Formula & Space group & Case & Theory & Remark & Result & lab value \\
\hline
Ta5Pt & C2/m, no. 12 & - & DFT-r2SCAN & - & volume per atom 17.5 A^3/atom & - \\
YSc4Pd5 & P4/mmm & - & r2SCAN+SOC & doubtful: it includes the strain energy of another functional's geometry & formation energy per atom -0.91 eV/atom & - \\
Sc5Bi4Te & I4/m, no. 87 & (110) surface, 13.2 Å film & DFT-r2SCAN & - & workfunction 3.86 eV & - \\
PbB2O3F2 & P31m & - & r2SCAN+rVV10 & - & harmonic average of the effective mass of holes over crystal directions 1.716 m_0 & - \\
TiTaNb2C3 & R3m & neutral Ta-on-Ti antisite, 28-atom cell & MGGAC & - & N(E) within ~0.4 eV of EF 0.400 states/eV per atom & - \\
Ca2PtAu & Amm2, no. 38 & (010) surface, 5.8 Å film & r2SCAN+SOC & doubtful: it includes the strain energy of another functional's geometry & γ_surf 1.00 J m-2 & - \\
Hf2S & P63/mmc & B substituting for S, 1 in 8 & DFT-r2SCAN & - & N(E) within ~0.4 eV of EF 0.363 states/eV per atom & - \\
ScTa2Al4 & I4/mmm, no. 139 & Cd atom occupying a Sc lattice site (Cd_Sc), 1 in 4 & PET-MAD-S 1.6 (machine-learned potential) & - & ΔE_sub 2.60 eV & - \\
MgHgS2 & R-3m, no. 166 & - & DFT-HSE06 & - & computed smallest direct gap 3.092 eV & - \\
CaRuO3 & P6_322, no. 182 & - & DFT-HSE06 & - & single-crystal elastic constant C33 413.3 GPa; single-crystal elastic constant C44 55.23 GPa; νH 0.296; longitudinal acoustic velocity (polycrystalline average) 6.420 km s⁻¹; aggregate shear-wave velocity VS 3.455 km s⁻¹; θD from the mean sound velocity 485.4 K & CaRuO3 (Pnma): Debye temperature 370 K (calorimetric, from low-temperature T^3 term, 3 to 10 K) \\
Ti2Nb5Mo & I4/mmm, no. 139 & (100) surface, 6.8 Å film & DFT-r2SCAN & - & mean nearest-neighbour distance 2.731 Å; separation of the film's two opposite outermost atomic planes 4.593 Å; min. internuclear distance 2.701 Å & - \\
HgBr2 & P-3m1 & neutral Cu interstitial, 27-atom cell, Br-rich & PET-OMat-S (machine-learned potential) & doubtful: it includes the strain energy of another functional's geometry & formation enthalpy 0.76 eV & - \\
low-temperature CrI3 & - & 2D form, 1 layer & MVS & - & conduction band minimum below the vacuum level 5.18 eV & - \\
NbPd2 & Immm, no. 71 & (010) surface, 7.8 Å film & TASK & - & N(E) within ~0.2 eV of EF 0.714 states/eV per atom & - \\
HfP2S6 & Fdd2, no. 43 & Si atom occupying a P lattice site (Si_P), 1 in 8 & r2SCAN-L & doubtful: it includes the strain energy of another functional's geometry & ΔE_sub 0.18 eV & - \\
Sr4PbS5 & I4/m, no. 87 & - & DFT-PBEsol & - & volume per atom 26.5 A^3/atom & - \\